DFT results

[r2SCAN and r2SCAN+rVV10] CsBiSiS4 (space group P21/c): electronic dielectric constant = 5.23, ionic permittivity = 11.7, refractive index n = 2.29, birefringence magnitude = 0.425, reflectance in the transparent region below the gap = 0.153, optical polarizability = 27.3 Å³ per formula unit
[HSE06 hybrid DFT] Al2AsP (space group I-42d): electronic dielectric constant = 7.70, refractive index n = 2.78, birefringence magnitude = 0.000, reflectance in the transparent region below the gap = 0.221, optical polarizability = 14.3 Å³ per formula unit
[HSE06 hybrid DFT] Sn3MnBa4O12 (space group Im-3m): electronic dielectric constant = 4.80, refractive index n = 2.19, birefringence magnitude = 0.000, reflectance in the transparent region below the gap = 0.139, optical polarizability = 36.2 Å³ per formula unit
[r2SCAN+U and HSE06] SrCrAs2O8 (space group C2/m) (remark: has imaginary modes): electronic dielectric constant = 3.77, refractive index n = 1.94, birefringence magnitude = 0.241, reflectance in the transparent region below the gap = 0.102, optical polarizability = 18.2 Å³ per formula unit, maximum polar-mode LO frequency ω_LO = 934 1/cm
[HSE06 hybrid DFT] Al3MgLiH12 (space group P21/c): electronic dielectric constant = 2.79, refractive index n = 1.67, birefringence magnitude = 0.006, reflectance in the transparent region below the gap = 0.063, optical polarizability = 18.6 Å³ per formula unit
[r2SCAN meta-GGA] LaScAs2O8 (space group P-3m1) (remark: has imaginary modes): electronic dielectric constant = 3.35, refractive index n = 1.83, birefringence magnitude = 0.020, reflectance in the transparent region below the gap = 0.086, optical polarizability = 18.4 Å³ per formula unit, maximum polar-mode LO frequency ω_LO = 958 1/cm
[HSE06 hybrid DFT] Ti4CaO8 (space group P-1): electronic dielectric constant = 4.10, refractive index n = 2.03, birefringence magnitude = 0.588, reflectance in the transparent region below the gap = 0.115, optical polarizability = 21.0 Å³ per formula unit
[r2SCAN+U and PBEsol+U] Ba3NiRu2O9 (space group P63/mmc): electronic dielectric constant = 6.45, ionic permittivity = 12.7, refractive index n = 2.54, birefringence magnitude = 0.321, reflectance in the transparent region below the gap = 0.189, optical polarizability = 31.3 Å³ per formula unit
[HSE06 hybrid DFT] TiCuF6 (space group P-1): electronic dielectric constant = 2.48, refractive index n = 1.58, birefringence magnitude = 0.036, reflectance in the transparent region below the gap = 0.050, optical polarizability = 7.99 Å³ per formula unit
[HSE06 hybrid DFT] Tl4SiS4 (space group Cc): electronic dielectric constant = 7.00, refractive index n = 2.65, birefringence magnitude = 0.127, reflectance in the transparent region below the gap = 0.204, optical polarizability = 38.6 Å³ per formula unit
[HSE06 hybrid DFT] BiAg5F8 (space group I-4): electronic dielectric constant = 3.41, refractive index n = 1.85, birefringence magnitude = 0.026, reflectance in the transparent region below the gap = 0.089, optical polarizability = 20.9 Å³ per formula unit
[r2SCAN and HSE06] MnSr2N3 (space group P-1): electronic dielectric constant = 5.96, ionic permittivity = 12.8, refractive index n = 2.44, birefringence magnitude = 0.396, reflectance in the transparent region below the gap = 0.175, optical polarizability = 13.8 Å³ per formula unit
[HSE06 hybrid DFT] RhYTeO6 (space group P-31c): electronic dielectric constant = 4.22, refractive index n = 2.06, birefringence magnitude = 0.252, reflectance in the transparent region below the gap = 0.119, optical polarizability = 14.0 Å³ per formula unit
[HSE06 hybrid DFT] YNa3Br6 (space group P21/c): electronic dielectric constant = 3.03, refractive index n = 1.74, birefringence magnitude = 0.011, reflectance in the transparent region below the gap = 0.073, optical polarizability = 27.6 Å³ per formula unit
[HSE06 hybrid DFT] Mn2Sr2O5 (space group Pbam): electronic dielectric constant = 4.88, refractive index n = 2.21, birefringence magnitude = 0.044, reflectance in the transparent region below the gap = 0.142, optical polarizability = 15.3 Å³ per formula unit
[HSE06 hybrid DFT] Ta4Ca3O12F2 (space group R-3m): electronic dielectric constant = 3.85, refractive index n = 1.96, birefringence magnitude = 0.046, reflectance in the transparent region below the gap = 0.106, optical polarizability = 33.0 Å³ per formula unit